According to PBEsol, PbHgS2 (lead mercury sulfide) in R-3m, No. 166 (at 1.5 GPa) has a calculated band gap of 0.0 eV.
According to AM05, intermetallic NbMo5 in Cmmm, No. 65 has a calculated band gap of 0.0 eV.
According to PBEsol, intermetallic Zr3Ir2Cu in Cmmm, No. 65 (-1.5% uniaxial strain along [001]) has a calculated band gap of 0.0 eV.
At the AM05 level, ordered Cd0.75Hg0.25S in R3m, No. 160 (+2% biaxial strain in the (11-20) plane) shows a calculated band gap of 0.6 eV.
According to SG4, Pb2HgS2Cl2 in C2/m, No. 12 (+1% biaxial strain in the (001) plane) has a calculated band gap of 2.2 eV.
According to PBEsol, InAl5P2As4 in P3m1, No. 156 (at 1 GPa) has a calculated band gap of 0.6 eV.
According to DD-r²SCANH, SrZrSeO6 in P312, No. 149 (on the lattice of SrZrTeO6) has a calculated band gap of 4.7 eV.
According to PBEsol, intermetallic Nb7Ru in I4/mmm, No. 139 has a calculated band gap of 0.0 eV.
According to PBEsol, Ca6SnSiO2 in P4/mmm, No. 123 (+1.2% biaxial strain in the (110) plane) has a calculated band gap of 0.0 eV.
According to PBEsol, ZnAl2SnN4 (zinc aluminum tin nitride) in Pm, No. 6 (Pm order with 62% unlike pairs) has a calculated band gap of 0.3 eV.
According to HSE06, ScAl3P4S12Se4 in P1, No. 1 has a calculated band gap of 2.7 eV.
According to DD-PBE0, CIn4Cl6O in R3m, No. 160 has a calculated band gap of 3.5 eV.